First-principles data

[MACE-MPA-0+D3(BJ) (machine-learned potential)] LiBiCl2Br2 [Cmmm] (remark: without LO-TO splitting): maximum zone-center phonon frequency (no LO-TO splitting) = 257 cm^-1
[PET-OMat-S (machine-learned potential)] tetragonal Fe2Ni [I4/mmm, no. 139] (remark: without LO-TO splitting): maximum zone-center phonon frequency (no LO-TO splitting) = 278 cm^-1
[optB88-vdW] ZrSn3Se8 [P-3m1] (remark: without LO-TO splitting): maximum zone-center phonon frequency (no LO-TO splitting) = 230 cm^-1
[SevenNet-l3i5 (machine-learned potential)] tetragonal Zr4CuHg [P4/mmm, no. 123] (remark: without LO-TO splitting): maximum zone-center phonon frequency (no LO-TO splitting) = 170 cm^-1
[GGA-PBE] orthorhombic CaCdF4 [Pmmn, no. 59] (remark: without LO-TO splitting): maximum zone-center phonon frequency (no LO-TO splitting) = 377 cm^-1
[MACE-MPA-0 (machine-learned potential)] tetragonal La2Si3N4O3 [P-421m, no. 113] (remark: without LO-TO splitting): maximum zone-center phonon frequency (no LO-TO splitting) = 1013 cm^-1
[GGA-PBEsol] Li2TaNbO6 [Amm2] (remark: without LO-TO splitting): maximum zone-center phonon frequency (no LO-TO splitting) = 879 cm^-1
[SevenNet-0 (machine-learned potential)] rhombohedral B2NP [R3m, no. 160] (remark: without LO-TO splitting): maximum zone-center phonon frequency (no LO-TO splitting) = 936 cm^-1